Computed values

1. CGaTa₂ MAX phase in P6₃/mmc, #194, Ta-site Ag, 1 in 16: DFT (r2SCAN) DOS near EF (about ±0.4 eV) 0.333 states/eV per atom
2. Ba4Rh2Ag in I-42d, Cu substituting for Ag, 1 in 4: r2SCAN+SOC DOS near EF (about ±0.4 eV) 0.487 states/eV per atom
3. Al₆Au₃Sr₂(101̄0) surface in P6̄2m, #189, 6.9 Å film: vdW-DF2 workfunction 3.0 eV
4. CdI2-type NiO₂, O-site Br, 16.7% Br: HSE06+D3(BJ) calculated E_gap (HOMO-LUMO) 0.000 eV, total spin moment ms of the cell 1 μ_B, largest local spin magnetic moment μ_spin 0.602 μ_B
5. Al₂Mo₄TaW(112̄0) surface in R3̄m, #166, 6.6 Å film: DFT (r2SCAN) workfunction 4.7 eV
6. Mg2YAs2, (11-20) film, about 11 Å thick (on the ordered crystal's own axes), with Cd for the outermost Mg: hybrid DFT (HSE06) calculated electronic band gap 0.0 eV
7. Al₂CuO₄ in I4₁/amd, #141, Cu-site Cd, 1 in 4: DFT (PBEsol) DOS near EF (about ±0.4 eV) 0.381 states/eV per atom, spin polarisation in the vicinity of the Fermi level -73.84 %, total spin moment ms of the cell 3 μ_B, largest local spin magnetic moment μ_spin 0.667 μ_B
8. CdNa₂Se₄Si(100) surface in I4̄, #82, 16.7 Å film: DFT (PBEsol) γ_surf 0.2 J/m^2
9. Ga₃PdSc₄ in P4/mmm, #123: GAM DOS near EF (about ±0.2 eV) 0.532 states/eV per atom
10. RhSb2 in P21/c, (001) surface, 6.0 Å film: hybrid DFT (HSE06) (remark: doubtful: it includes the strain energy of another functional's geometry) γ_surf 0.8 J/m^2
11. CsCl-type RuSi, Si-site Fe, 1 in 16: DFT (r2SCAN) DOS near EF (about ±0.4 eV) 0.172 states/eV per atom, spin polarisation in the vicinity of the Fermi level -6.90 %, total spin moment ms of the cell 4.293 μ_B, largest local spin magnetic moment μ_spin 3.384 μ_B
12. AgAl₂CuS₃Te in P1, #1: hybrid DFT (HSE06) calculated electronic band gap 2.5 eV